Simulation summary

Formula & System & Method & Remark & Log10 of the equilibrium fractional coverage by the intact molecule, ignoring reactions (250 °C) \\
\hline
Ru(0001), with a quarter layer of O in hcp hollows (2×2) & tricarbonyl(trimethylenemethane)ruthenium adsorbed on a full inhibitor layer of (dimethylamino)trimethylsilane (bound by SiMe3(NMe2) → SiC3H9* + C2H6N*; 1.1 per nm²), 1.76 nm² cell, gas at 10 Pa & transition-state theory on rev-vdW-DF2//r²SCAN+rVV10 & not checked against measurements; the inhibitors move aside, over an unknown barrier; with estimated vibrations & -1.7 \\
clean (110) surface of molybdenum & tricarbonyl(trimethylenemethane)ruthenium adsorbed on a full inhibitor layer of ethanol (bound by EtOH → C2H5O* + ½ H2; 5.9 per nm²), less one molecule per cell,, 1.54 nm² supercell, gas pressure 10 Pa & transition-state theory on rev-vdW-DF2//r²SCAN+rVV10 & not checked against measurements; it binds more strongly between the inhibitors; the reference layer relaxed to a lower form; with estimated vibrations & -12.6 \\
wurtzite CoO(0001) with 5.7 bridging OH per nm² (a model of cobalt's native oxide), carrying the product of Ru(dmbd)(CO)3 → Ru(dmbd)(CO)2* + CO & H2 adsorbed, 1.40 nm² supercell, gas pressure 10 Pa & transition-state theory on HSE06-D3(BJ)//r²SCAN+rVV10 & not checked against measurements & -7.5 \\
aminated (001) facet of monoclinic HfO$_{2}$ with bridge sites occupied by NH$_{2}$ at 3.8 groups/nm² and OH at 3.8 groups/nm² & HfCl4 adsorbed on a full inhibitor layer of butanethiol (bound by BuSH + NH2* → C4H9S* + NH3; 3.8 per nm²), less one molecule per cell,, 1.06 nm² supercell, gas pressure 10 Pa & transition-state theory on r²SCAN+rVV10 & not checked against measurements; the slab has a lower form; with estimated vibrations & 0.0 \\
α-cristobalite SiO2(101) with 4.9 single silanols per nm² & bis(ethylbenzene)molybdenum adsorbed, 1.63 nm² cell, gas at 10 Pa & transition-state theory on rev-vdW-DF2//r²SCAN+rVV10 & not checked against measurements & -6.7 \\
clean (110) surface of tantalum & tetrakis(dimethylamido)hafnium adsorbed, 1.23 nm² supercell, gas pressure 10 Pa & transition-state theory on r²SCAN+rVV10 & - & 0.0 \\
bare TiC(100) surface & tricarbonyl(trimethylenemethane)ruthenium adsorbed, 1.21 nm² supercell, gas pressure 10 Pa & transition-state theory on r²SCAN+rVV10 & not checked against measurements; a lower, reacted state exists & -0.3 \\
bare W(110) & WF6 adsorbed, 1.13 nm² cell, gas at 10 Pa & transition-state theory on r²SCAN+rVV10 & a lower, reacted state exists & 0.0 \\